Crystal, Space group, Case, Theory, Result
SnS2, R-3m, "S 2p core level, reference: 2H-TaS2, in space group 194", r²SCAN, core-level binding energy referenced to the VBM 160.24 eV; BE shift -0.57 eV; core-level binding energy shift due to initial-state effects -0.86 eV; relaxation contribution to the binding energy shift 0.29 eV
Sr3Mn2O7, I4/mmm, -, r²SCAN+U, Sr RMS displacement per axis at 0 K 0.037 Å; Mn RMS displacement per axis at 0 K 0.034 Å; O RMS displacement per axis at 0 K 0.057 Å